Calculated properties

With optB88-vdW//rev-vdW-DF2, we obtain for deposition of solid Ir from gaseous IrF6 and SiH(CH3)3 by IrF6 + 3 SiH(CH3)3 → Ir + 3 SiF(CH3)3 + 3 HF, with all other species gaseous (remark: this method missed its lab check, putting depositions too far uphill) a ZPE-uncorrected reaction energy (electronic energies only) of -9.93 eV, a Gibbs reaction energy at 200 °C, all gases at 1 bar each of -11.13 eV, a Gibbs reaction energy at 300 °C, all gases at 1 bar each of -11.40 eV and a Gibbs reaction energy at 400 °C, all gases at 1 bar each of -11.68 eV.